CrSi2-type tantalum digermanide, (11-20) face, 4.1 Å film | DFT (LDA) (remark: doubtful) | density of states within about 0.2 eV of the Fermi level: 0.545 states/eV per atom
AsP2S6 (P-31m) | rev-vdW-DF2 | formation energy: -0.14 eV per atom